DFT results

Calculations on SiF_ad on the Si-terminated (112) facet of tetragonal WSi2 in the presence of 16.9 preadsorbed silicon atoms per nm² (slab cell with a surface area of 1.24 nm²) with rev-vdW-DF2 (remark: the surface itself rearranges; the layer rearranges into a lower form than its reference) yield a shortest Si-Si bond length at the adsorbate/surface interface of 2.31 Å and a d(F–Si) in the adsorbate of 1.63 Å.